With LDA, we obtain for As incorporated on the Te sublattice in MoSeTe (P-6m2, no. 187) (1 in 8) (remark: doubtful: it includes the strain energy of another functional's geometry) a substitution energy of 0.5 eV.
With MACE-MPA-0 (machine-learned potential), we obtain for Bi incorporated on the Se sublattice (site 3 of 4) in TaNbW2Se8 (Pmm2, no. 25) (1 in 16) (remark: doubtful: it includes the strain energy of another functional's geometry) a substitution energy of 1.8 eV.
With PBE, we obtain for Cd incorporated on the Y sublattice (site 3 of 3) in Y3ScO6 (R3, no. 146) (1 in 9) a substitution energy of 7.9 eV.
With PBE+D3(BJ), we obtain for In incorporated on the Al sublattice (site 5 of 6) in Al2AsP (P3m1, no. 156) (1 in 18) (remark: doubtful: it includes the strain energy of another functional's geometry) a substitution energy of 0.7 eV.
With r2SCAN, we obtain for Al incorporated on the Ga sublattice (site 3 of 5) in In3Ga5N8 (P3m1, no. 156) (1 in 15) a substitution energy of -1.9 eV.
Calculations on C incorporated on the P sublattice (next to 4 Ga) in Ga5AlP6 (C222, no. 21) (1 in 12) with PBEsol yield a substitution energy of 2.8 eV.
With r2SCAN, we obtain for P substituting for Si (next to 4 Sn) in Sn2GeSi (P3m1) (1 in 8) a substitution energy of 0.2 eV.
With PBE+D3, we obtain for B incorporated on the Si sublattice in α-cristobalite SiO2 (1 in 8) (remark: doubtful: it includes the strain energy of another functional's geometry) a substitution energy of 3.6 eV.